Simulation summary

According to r2SCAN meta-GGA, the (O<sub>S</sub>–H<sub>i</sub>) defect complex in molybdenite (MoS<sub>2</sub>) (space group #194) (2H polytype, at the measured lattice, charge 0, Cs symmetry, local vibrational mode: the 3rd highest of 4, a bend or wag of H across its bond to O) has a harmonic wavenumber of 666 cm-1, a harmonic wavenumber (D in place of the defect's H) of 515 cm-1 and a harmonic wavenumber (¹⁸O in place of ¹⁶O at the defect's O) of 660 cm-1.
According to HSE06 hybrid DFT, a Co<sub>La</sub> center in A-La<sub>2</sub>O<sub>3</sub> (total spin moment of 5 μB in the +3 charge state and 6 μB in the +2 charge state) (remark: the same atoms are lower as another defect; may be a broken-symmetry spin state; the spin is unsure) has a mass-weighted displacement ΔQ between the charge states (+3/+2) of 4.51 amu^½ Å and a largest displacement of an atom between the charge states (+3/+2) of 0.43 Å.
According to HSE06 hybrid DFT, N_O-H complex near the a-Al<sub>2</sub>O<sub>3</sub>/a-InGaZnO<sub>4</sub> interface (distance from interface 1 into the amorphous Al<sub>2</sub>O<sub>3</sub>: 2.7 Å) (remark: one site in one model; includes a wider rearrangement of the stack; not checked against measurements) has a binding energy (positive if bound) relative to a free H atom (charge +1 before and after) of 3.45 eV, a binding energy (positive if bound) relative to a free H atom (charge 0 before and after) of 4.40 eV and a binding energy (positive if bound) relative to a free H atom (Fermi level at the CBM of amorphous InGaZnO4) of 3.08 eV.
According to RPBE ΔSCF on r2SCAN+rVV10 geometries, a C atom (bonded to H and 2 C, and to W of the surface) of intact adsorbed ZrCp(NMe2)3 on pristine tungsten (110) substrate (adsorption density 0.88 nm⁻²) (remark: not checked against measurements; partly dissociated, with a bond stretched by over 18%) has a core-level C 1s binding-energy shift (relative to C bonded to H, 2 C and Zr in gaseous ZrCp(NMe2)3, after adding the adsorbate-free surface's work function) of -1.14 eV.
At the r2SCAN meta-GGA level, an O atom (neighbours Ga at 1.84 Å (which has 4 O), Ga at 1.88 Å (4 O), In at 2.15 Å (4 O); 3.6 Å from the defect) at an O vacancy holding one H (charge -1; as H on metal; the missing O was bonded to 1 In and 2 Ga; nearest metals Ga at 1.4 Å, Ga at 1.6 Å, In at 2.4 Å, Ga at 2.8 Å and Ga at 3.4 Å) in amorphous In-Ga oxide (In:Ga = 1:5) (remark: not checked against measurements; a learned potential made the glass; metals trap two of the electrons, and in HSE06 such forms are almost never as stable as charge +1; without the cell's charged background, about 0.2 eV higher per unit of positive charge; with the core hole its sign may differ) shows an initial-state O 1s binding-energy shift (relative to its element's mean in the defect-free film) of 0.17 eV and an initial-state O 1s binding-energy shift (relative to the same atom without the defect) of 0.45 eV.
At the r2SCAN on HSE06 geometries level, Be on C's site next to Si on C's site in C (space group Fd-3m) (charge -1, spin 1/2, about C3v symmetry, nucleus: C with 4 C at 1.53 to 1.56 Å, 3.77 Å from the atom with the most spin, mean of 3 alike) shows a net spin on the atom (in its Voronoi cell) of 0.025 electrons.
At the harmonic transition-state theory on RPBE//rev-vdW-DF2 level, the reaction iPr-dad* → CH3CH(CH3)NCHCH* + CH3CH(CH3)N* on Ni/Si-terminated NiSi(010) (axes b < a < c) (iPr-dad: 1,4-diisopropyl-1,4-diazabutadiene) (remark: may include a sideways shift of the top layer, which this method favours) shows a log10 of the forward rate constant in s⁻¹ (200 °C) of 7.3, a log10 of the forward rate constant in s⁻¹ (300 °C) of 8.4, a log10 of the forward rate constant in s⁻¹ (400 °C) of 9.1, a log10 of the backward rate constant in s⁻¹ (300 °C, per site at unit coverages) of -1.0 and a log10 of the reaction probability per collision from the gas (300 °C) of -1.1.
At the r2SCAN-D4//rev-vdW-DF2 level, solid Cr(C6H5F)(CO)3 (C6H5F has SMILES Fc1ccccc1) (molecular crystal, space group P21/c, 4 formula units per primitive cell) (remark: the same calculation in rev-vdW-DF2 missed its lab check on differences between like compounds) shows a static sublimation energy (no vibrations) of 99.6 kJ/mol, a sublimation enthalpy at 298 K of 93.5 kJ/mol and a D4 dispersion part of the static sublimation energy of 47.8 kJ/mol.
At the r2SCAN meta-GGA level, a Be<sub>Si</sub> center in Si<sub>2</sub>CN<sub>4</sub> (space group #41) shows a Bader charge of the Be atom (defect charge -2) of 1.75 e.
At the r2SCAN+rVV10 level, polar orthorhombic ZrO<sub>2</sub> whose cation sites are 6.25% Al and 3.12% Si, with 1.56% of the O sites vacant to compensate (unstressed, one Zr<sub>29</sub>Al<sub>2</sub>SiO<sub>63</sub> SQS, uniform polarization inversion, polar → tetragonal → reversed polar) (remark: not checked against measurements; the polar phase is strongly distorted; the reversed state isn't stable) shows a barrier to reach the tetragonal phase of 3.2 meV per formula unit.
At the harmonic transition-state theory on optB88-vdW//rev-vdW-DF2 level, the reaction Al(C2H5)(EtCp)* → Al(C2H5)* + (EtCp)* on Al-terminated Ni2Al3(10-11) (remark: the same calculation in rev-vdW-DF2 missed its lab check on barriers; the saddle has no imaginary mode on a rigid slab; the barrier may be too low, as DFT didn't follow the whole path) shows a log10 of the backward rate constant in s⁻¹ (300 °C, per site at unit coverages) of 6.6.
According to transition-state theory on r2SCAN+rVV10, the etch step (*Si)(*SiH)Si(OH)2 + H2O(g) + H2O(g) → (*Si)Si(OH)3 + *SiH2 + H2O(g) (H2O breaking the Si-Si chain bond, with a second H2O as the proton's relay; once the site has reacted with 1 H2O) on slab of Si(110) whose top-layer atoms are each capped with one H (simulation cell of 1.25 nm²) (remark: this method missed its lab check on barriers) has a log10 of the rate constant of crossing the barrier in s⁻¹ (from the adsorbed state, 25 °C) of -18.2, a log10 of the rate constant of crossing the barrier in s⁻¹ (from the adsorbed state, 250 °C) of -5.7 and a log10 of the rate constant of crossing the barrier in s⁻¹ (from the adsorbed state, 600 °C) of 1.0.